rearranged form of fluorinated wurtzite ZnO(10-10), with F, recoil ejection of O from the surface, kick along the outward normal to the O atom, which has 3 O-Zn bonds to the surface and lies 1.73 Å below the highest atom, 1.34 nm² cell at 0 K
functional: DFT (r2SCAN)
pre-kick mean O-Zn bond length to the surface: 1.89 Å
QTAIM charge of the kicked O atom prior to the kick: -1.20 e
mean Bader charge ⟨q_Zn⟩ of its bonding partners before the recoil: 1.35 e

β-Si3N4, substitutional vanadium impurity at the Si site, charge -2, spin 3/2, about Cs symmetry, nucleus: Si with 4 N at 1.63 to 1.76 Å, 2.95 Å from the atom with the most spin, mean of 2 alike
functional: r2SCAN on HSE06 geometries
remark: the isotropic part lacks core polarization
²⁹Si Fermi contact term: -9.43 MHz
axial spin-dipolar term b of the ²⁹Si A-tensor (A∥ = a_iso + 2b): 0.73 MHz

a Ga vacancy near the interface of Al2O3 on Ga-terminated GaAs(001), 6.1 Å into the GaAs from interface 1, the upper cation-terminated (001) face of GaAs against Al2O3, at a site bonded to 4 As
functional: DFT (r2SCAN)
remark: one site in one model; shallow levels aren't counted; the defect moves or rebonds away from this site
stable charge state q at E_F = E_V (GaAs): 1 e
q(E_F = E_CBM), GaAs: -3 e

IrSi in Pnma, Au on Ir's site, rich limits set by the pure elements or spontaneous vacancies, ignoring other compounds
functional: DFT (r2SCAN)
remark: not checked against measurements
solution energy of Au under Ir-rich conditions, relative to bulk Au: 1.13 eV
solution energy of Au under Si-rich conditions, relative to bulk Au: -0.33 eV